Simulation summary

Crystal  Space group  System  Theory  Remark  Result
BaIn<sub>4</sub>Sb<sub>2</sub>  #12  -  r2SCAN  doubtful: it includes the strain energy of another functional's geometry  heat of formation -0.37 eV atom⁻¹
C<sub>8</sub>H<sub>6</sub>I<sub>4</sub>  #2  at 1.5 GPa  LDA  -  hole effective mass m<sub>h</sub>* harmonically averaged over directions 0.942 m0
Sc<sub>2</sub>PdSb<sub>3</sub>  #115  -  LDA  doubtful  D(E) averaged from about 0.2 eV below to about 0.2 eV above E<sub>F</sub> 0.654 states/eV per atom
SrPbGe2O6  Fm-3m  +0.75% uniaxial strain along [111]  PBEsol  -  ΔE vs. the undeformed cell 0.611 meV atom⁻¹; σ<sub>uniaxial</sub> (tensile > 0) 2.532 GPa
HfCuF6  P-3  -  r2SCAN  -  calculated band gap 0.00 eV
CrTiNbN<sub>3</sub>  #156  +2.25% biaxial strain in the (10-10) plane, other dimensions held  PBEsol  -  net magnetization 0.40 Bohr magnetons per atom
ScAuAg  #123  -  LAK  -  D(E) averaged from about 0.2 eV below to about 0.2 eV above E<sub>F</sub> 0.395 states/eV per atom
AgCuZnGeTe<sub>4</sub>  #82  +1% biaxial strain in the (001) plane  HSE06  doubtful  calculated E<sub>g</sub>^dir 0.342 eV
HfV<sub>2</sub>C<sub>2</sub>  #166  -  MVS  -  D(E) averaged from about 0.2 eV below to about 0.2 eV above E<sub>F</sub> 0.389 states/eV per atom
Co<sub>4</sub>NiCu  #174  -  EAM (force field)  -  VRH shear modulus G 67.13 GPa; Hill-averaged Young's modulus 178.3 GPa; stiffness matrix element C11 267.2 GPa; stiffness matrix element C12 146.6 GPa; stiffness matrix element C13 103.9 GPa; stiffness matrix element C33 315.0 GPa
Y<sub>4</sub>Sb<sub>3</sub>S  #25  -  WC  doubtful: it includes the strain energy of another functional's geometry  heat of formation -1.34 eV atom⁻¹
Mg<sub>4</sub>Nb<sub>2</sub>Se<sub>9</sub>  #176  -  GW (G₀W₀@r2SCAN)  -  calculated band gap 2.00 eV